formula & symmetry & case & functional & remark & result & expt. \\
\hline
PbSn₄Te₅ & C2/m & - & HISS & - & theoretical width of the largest electronic gap close to E_F 0.509 eV; theoretical highest occupied to lowest unoccupied eigenvalue gap 0.509 eV & - \\
Hf₂Ni & I4/mcm & (101) face, slab thickness = 10.0 Å & r2SCAN & - & D(E) averaged from about 0.2 eV below to about 0.2 eV above E_F 0.964 states/eV per atom & - \\
Cu2HgSnS4 & Pmn21 & (010) surface, 13.4 Å film & optB88-vdW & - & specific surface energy 0.51 J m-2 & - \\
NaLuRuH₆ & F4̄3m & Hf_Lu, 1 of 4 replaced & r2SCAN & - & lattice parameter a 6.824 Å; mean dopant–neighbour distance over the 12 closest atoms 2.316 Å; relative change in volume per atom -2.675 % & - \\
chalcopyrite AgGaSe₂ & - & Co_Ag, 1 of 8 replaced & PBEsol & - & net spin magnetic moment per cell 2.074 Bohr magnetons; maximum site-projected spin moment 1.732 Bohr magnetons & - \\
SnAsTe3 & - & P substituting for As in a sheet, 1 in 7 & r²SCAN+SOC & doubtful: it includes the strain energy of another functional's geometry & substitution energy E_sub 0.34 eV & - \\
Rb₃K₂AgSb₂ & R3̄m & V_Rb[0] (next to 6 K, 2 Rb and 6 Sb), supercell of 32 atoms & r2SCAN & - & net spin magnetic moment per cell 0.999 Bohr magnetons; maximum site-projected spin moment 0.046 Bohr magnetons & - \\
PtS & P4₂/m & - & GW (G0W0@r²SCAN) & - & theoretical width of the largest electronic gap close to E_F 0.983 eV; theoretical highest occupied to lowest unoccupied eigenvalue gap 0.983 eV & PtS (P42/mmc): band gap 0.64 eV (thermal gap) \\
W3FeB3 & Cmcm & - & HISS & - & D(E) averaged from about 0.4 eV below to about 0.4 eV above E_F 0.349 states/eV per atom & - \\
ScHfN₂ & P4/mmm & Pb_Hf, 1 of 8 replaced & r2SCAN & - & lattice parameter a 3.226 Å; c lattice constant 4.545 Å; mean dopant–neighbour distance over the 6 closest atoms 2.439 Å; relative change in volume per atom 3.584 % & - \\
LiMoOsAl & F4̄3m & (110) face, slab thickness = 8.5 Å & r2SCAN & - & D(E) averaged from about 0.2 eV below to about 0.2 eV above E_F 0.650 states/eV per atom & - \\
GaAlAs2 & Cm & neutral Al vacancy, 40-atom cell, from the pure elements & PBEsol & - & ΔE_f 1.62 eV & - \\